indium monoarsenide, Si interstitial defect (Si_i), charge state +2 by r2SCAN (remark: the host's gap nearly or wholly closes in this functional) → stretching force constant between silicon and each of its 3 nearest arsenic atoms 1.7 eV/Å², Si–As stretching force constant for the 4th nearest As atom 1.7 eV/Å², stretching force constant between silicon and each of its 6 nearest indium atoms 1.7 eV/Å²